Simulation summary

According to r2SCAN, CePaVO6 in P-31c has a formation energy from the elements of -3.37 eV/atom. At the r2SCAN level, Ba$_{3}$Gd$_{2}$O$_{5}$Br$_{2}$ in I4/mmm shows an E$_{hull}$ of 24 meV atom⁻¹, a cohesive energy of 5.73 eV/atom and a density of 6.13 g cm⁻³. At the r2SCAN+rVV10 level, Rb2LiPuBr6 in P21/c shows a conduction-band effective mass of 33.00 m0. According to r2SCAN, BaYNi$_{2}$P$_{2}$ in P$\bar{3}$m1 has an ε$_{2}$^inter(3 eV) of 5.2 and an ε$_{2}$^inter(5 eV) of 6.6.